First-principles data

We ran r2SCAN+rVV10 on a self-trapped hole in C6H11N3 [C2/c] and found that its trapping energy is 0.62 eV, its level above valence band is 1.65 eV and its distortion energy is 1.03 eV.
We ran r²SCAN on hole self-trapping in AgCu3O2 [R-3m] (remark: no self-trapped carrier was found) and found that its trapping energy is 0.00 eV.
We ran r²SCAN on hole self-trapping in bismuth triborate [Pca2_1] and found that its trapping energy is 0.62 eV, its level above valence band is 2.18 eV, its distortion energy is 1.56 eV and its hopping barrier is 0.16 eV.
We ran r2SCAN+rVV10 on hole self-trapping in Bi4Se3S3 [Pmc2_1] (remark: no self-trapped carrier was found) and found that its trapping energy is 0.00 eV.
When electron self-trapping in Ca3B2N4 [Pnnm] is calculated with r²SCAN (remark: no self-trapped carrier was found), the trapping energy is 0.00 eV.
We ran r²SCAN on electron self-trapping in BaCuScS3 [Cmcm] (remark: no self-trapped carrier was found) and found that its trapping energy is 0.00 eV.
When hole self-trapping in Ir3Si5 [P2_1/c] is calculated with r²SCAN (remark: no self-trapped carrier was found), the trapping energy is 0.00 eV.
We ran r²SCAN on electron self-trapping in 3R-AgRhO2 (remark: no self-trapped carrier was found) and found that its trapping energy is 0.00 eV.
We ran r²SCAN on electron self-trapping in MgGa2GeN4 [I-42m] (remark: no self-trapped carrier was found) and found that its trapping energy is 0.00 eV.
We ran r²SCAN on hole self-trapping in anti-ReO3 copper nitride (remark: no self-trapped carrier was found) and found that its trapping energy is 0.00 eV.
We ran r²SCAN on a self-trapped electron in ferroelectric LiTaO3 [R3c] and found that its trapping energy is 0.17 eV, its level below conduction band is 0.91 eV and its distortion energy is 0.74 eV.
We ran r²SCAN on hole self-trapping in chalcopyrite BeSnAs2 (remark: no self-trapped carrier was found) and found that its trapping energy is 0.00 eV.
We ran r²SCAN on a self-trapped hole in AgAuO2 [P21/c] (remark: no self-trapped carrier was found) and found that its trapping energy is 0.00 eV.
When hole self-trapping in Cu2CdSiSe2S2 [C2] is calculated with r²SCAN (remark: no self-trapped carrier was found), the trapping energy is 0.00 eV.
When a self-trapped hole in Mg2P2Se6 [R-3] is calculated with r2SCAN+rVV10 (remark: no self-trapped carrier was found), the trapping energy is 0.00 eV.
When hole self-trapping in chalcopyrite Ga2AsP is calculated with r²SCAN (remark: no self-trapped carrier was found), the trapping energy is 0.00 eV.